HSE06 run on Pd2AuSe3 [P-3m1], neutral Pd interstitial, 36-atom cell, from the pure elements (remark: doubtful: it includes the strain energy of another functional's geometry) finished: defect formation energy = -0.31 eV
OFR2 run on La5P4Sb [C2/m] (remark: doubtful: it includes the strain energy of another functional's geometry) finished: energy of formation = -1.64 eV per atom